PBE gives Fe2RhCo [Cmcm] (-1.5% biaxial strain in the (001) plane) an a-axis lattice constant of 5.775 Å, a unit cell dimension b of 8.186 Å, a unit cell dimension c of 4.177 Å, a ρ_calc of 9.200 g/cc, a mean NN distance of 2.482 Å and a shortest Rh–neighbor distance in the first coordination shell of 2.490 Å.

WC predicts that BiRuO3 [R3c] (remark: doubtful: it includes the strain energy of another functional's geometry) has a formation enthalpy of -0.99 eV per atom.